First-principles data

Formula  Case  Method  Remark  Length of the new H-O bond in the product [Å]
methylated amorphous SiO2 with 2.8 Si-CH3/nm² and 1.4 OH/nm² (model of SiOCH)  reaction C3H9Si* + H2O → C3H10OSi + H* at a full inhibitor layer of (dimethylamino)trimethylsilane (bound by SiMe3(NMe2) + H* → SiC3H9* + C2H7N; 0.7 per nm²), 1.45 nm² cell  r²SCAN+rVV10  one patch of a glass that a learned potential made; the slab may have a lower form  0.96